formula & system & method & remark & NQCC C_Q for ¹⁷O [MHz] & asymmetry parameter of the nuclear quadrupole interaction \\
\hline
a-InGaZnO$_{4}$ & O atom (bonded to 2 Ga and 1 Zn; 3.54 Å from the defect) at an O vacancy (charge 0; the missing O was bonded to 1 In and 3 Zn; nearest metals Zn at 1.6 Å, Zn at 1.8 Å, In at 1.9 Å, Zn at 2.5 Å and Ga at 3.3 Å) & r2SCAN & such values missed their lab check; a learned potential made the glass & 4.89 & 0.04 \\